DFT results

| Formula | Symmetry | Theory | Result |
|---|---|---|---|
| In$_{4}$IrNa | No. 69 | r2SCAN meta-GGA | ΔH$_{f}$ -0.19 eV atom⁻¹ |
| B$_{2}$IrOs | No. 25 | r2SCAN meta-GGA | D$_{calc}$ 15.97 g cm⁻³; cohesive energy E$_{c}$ 7.12 eV atom⁻¹; Fermi-level density of states 0.21 per eV per atom |
| Cs$_{2}$N$_{2}$SZn$_{3}$ | No. 7 | r2SCAN meta-GGA | calculated VBM–CBM gap 0.33 eV |
| Fe$_{5}$Li$_{2}$S$_{8}$ | No. 81 | r2SCAN+rVV10 | D$_{calc}$ 3.08 g cm⁻³; cohesive energy E$_{c}$ 4.20 eV atom⁻¹ |